Calculated properties

When Zn2PdO4 (P4122) is calculated with r²SCAN, the effective hole mass parallel to the ab plane is 9.5 m₀ and the effective mass of holes in the c direction is 3.3 m₀.
We ran r²SCAN on ilmenite-type MgGeO3 (R-3) and found that its effective hole mass parallel to the ab plane is 2.9 m₀ and its effective mass of holes in the c direction is 4.9 m₀.
We ran r²SCAN on Gd2Si2O7 (Pnma) and found that its hole effective mass along [010] is 2.2 m₀ and its effective mass of holes in the c direction is 4.2 m₀.
We ran r2SCAN+rVV10 on Al2AuCuTe4 (Pmn21) and found that its mh* along a is 0.20 m₀, its effective mass of holes in the c direction is 1.1 m₀ and its hole effective mass along [010] is 1.8 m₀.